Calculated properties

compound  symmetry  theory  shear elastic modulus [GPa]  modulus of elasticity in tension [GPa]
Ca5Al2Si3O14  C2/c  DFT-r2SCAN  102  256
perovskite HoO3V  -  r2SCAN+U+rVV10  93  244